First-principles data

amorphous InGaZnO4, In atom (bonded to 5 O; to 6 O without the defect; 2.33 Å from the defect) at an O vacancy (charge +2; the missing O was bonded to 2 In and 1 Zn; nearest metals Zn at 2.0 Å, In at 2.1 Å, In at 2.3 Å, Zn at 2.7 Å and Zn at 3.1 Å) by LAK on r2SCAN geometries (remark: such values missed their lab check, which had only other elements; a learned potential made the glass) → quadrupole coupling C_Q of ¹¹⁵In -259 MHz
amorphous In2O3, In atom (bonded to 5 O; 3.05 Å from the defect) at interstitial H (charge +1; as a hydroxyl; nearest metals In at 2.7 Å, In at 2.7 Å, In at 2.8 Å, In at 3.1 Å and In at 3.3 Å) by LAK on r2SCAN geometries (remark: such values missed their lab check, which had only other elements; a learned potential made the glass; includes a lasting rearrangement of the glass) → quadrupole coupling C_Q of ¹¹⁵In -191 MHz